hafnium titanium vanadium sulfide HfTi₂VS₈ (space group Pmmm), (100) biaxial strain, ε∥ = +2%, ε⊥ = 0 by PBE (remark: doubtful: the average over energy may be far from the value at the Fermi level itself, and can even change the other way) -> density of states within about 0.4 eV of the Fermi level 0.363 states/eV per atom, spin polarisation near the Fermi level 59.25 %
intermetallic La₂CoIn₅Ga₅ (space group I4̄m2), biaxially strained by +1% in the (100) plane by PBEsol -> density of states within about 0.4 eV of the Fermi level 0.399 states/eV per atom
PtSb₂ (platinum diantimonide) (space group P31m), in the PtBi₂ lattice by r²SCAN -> density of states within about 0.4 eV of the Fermi level 0.410 states/eV per atom
intermetallic Fe₉CoPd₂ (space group P4/mmm) by r²SCAN -> density of states within about 0.4 eV of the Fermi level 0.579 states/eV per atom, spin polarisation near the Fermi level -57.17 %, largest spin moment on one atom 3.019 μB